Computed values

hydrogen-passivated Ge(100)-2×1 surface with one hydrogen atom on each dimer atom, etch step (*Ge)2(*GeH)Ge(OCH3) + H2O(g) → (*Ge)2Ge(OCH3)(OH) + *GeH2 (H2O breaking the Ge-Ge dimer bond), 1.28 nm² supercell | r²SCAN+rVV10 (remark: so low a frequency is only rough) | TS imag. freq. (lower limit): 123 cm⁻¹
α-cristobalite SiO2(101) with 4.9 single silanols per nm², reaction O-BEt2* + NH3 → O-BEt(NH2)* + C2H6 (co-reactant's ligand exchange; following O-H* + BEt3 → O-BEt2* + C2H6; the grafted B is bonded to one O of the surface), 1.63 nm² cell | r²SCAN+rVV10 | lower bound on the imaginary barrier frequency ω‡: 844 cm⁻¹